DFT results

Crystal & Symmetry & Method & Result & experiment \\
\hline
CaLa$_2$Ga$_3$ & P4/mmm & DFT-r2SCAN & unscreened plasma energy of free electrons 3.81 eV; least unscreened plasma energy over polarisations 3.62 eV; lowest plasmon 11.29 eV; plasmonic quality −ε1/ε2 at 633 nm 0.24; sunlight absorbed by an opaque piece 38 %; daylight through a 10 nm film 20 % & - \\
K3BaI4 & P63/mmc & r2SCAN+rVV10 & calculated band gap 0.29 eV & - \\
Pd$_{15}$CuIn$_4$ & P4/mmm & DFT-r2SCAN & unscreened plasma energy of free electrons 4.19 eV; least unscreened plasma energy over polarisations 3.77 eV; plasmonic quality −ε1/ε2 at 633 nm 0.29; sunlight absorbed by an opaque piece 34 %; daylight through a 10 nm film 22 %; width of hyperbolic range 0.00 eV & - \\
Ag$_2$SnTe$_3$ & Cmc2$_1$ & r2SCAN+rVV10 & gap slope with pressure 28.2 meV/GPa; calculated gap slope with log volume -1.21 eV; calculated least direct gap slope with log volume -1.21 eV; hydrostatic bulk modulus 43.1 GPa & - \\
La5CoGa2 & Pbam & DFT-r2SCAN & volume 28.9 Å³/atom & - \\
ZrNbIn2 & P4/mmm & DFT-r2SCAN & interband ε2 (3 eV) 14; interband ε2 (5 eV) 12 & - \\
Ni(NO3)2 & R-3 & r2SCAN+U & nearest neighbours (N–O) 1.25 Å; nearest neighbours (Ni–O) 2.04 Å & - \\
NaScSe2O6 & Pnma, No. 62 & DFT-r2SCAN & formation energy -1.86 eV/atom & - \\
BaSnF4 & No. 63 & r2SCAN shifted to the HSE06 gap & refractive index at long wavelengths 1.61; electronic permittivity 2.59; refractive index at 589 nm 1.64; birefringence at long wavelengths 0.047; birefringence at 589 nm 0.072; Abbe number 27 & - \\
NaMnScTe3 & Cmcm & r2SCAN+rVV10 & volume 28.3 Å³/atom & - \\
C$_5$H$_9$N$_2$NaO$_6$ & P$\bar{1}$ & r2SCAN+rVV10 & distance to the next valence band 0.25 eV & - \\
TiO$_2$-II & Pbcn & r2SCAN shifted to the HSE06 gap & refractive index at 589 nm (along a) 2.60; refractive index at 589 nm (along b) 2.39; refractive index at 589 nm (along c) 2.54 & TiO2 (rutile, P42/mnm): refractive index 2.59 (at 620 nm, in the basal plane), refractive index 2.7 (at 1000 nm, along c) \\
K$_2$CuCl$_3$ & Pnma & r2SCAN+rVV10 & gap slope with pressure 140 meV/GPa; calculated gap slope with log volume -3.55 eV; hydrostatic bulk modulus 25.3 GPa & - \\
Mg$_2$CrN$_3$ & Cmc2$_1$ & r2SCAN shifted to the HSE06 gap & refractive index at 589 nm (along a) 3.16; refractive index at 589 nm (along b) 2.72; refractive index at 589 nm (along c) 2.56 & - \\
KNaIn$_2$Br$_8$ & I$\bar{4}$m2 & DFT-HSE06 & calculated least direct gap 4.01 eV; calculated band gap with spin-orbit coupling 3.89 eV; calculated least direct gap with spin-orbit coupling 3.89 eV & - \\
SrRu$_4$Ge$_6$ & I$\bar{4}$2m & DFT-r2SCAN & nearest neighbours (Ru–Ge) 2.38 Å; nearest neighbours (Sr–Ru) 3.21 Å & - \\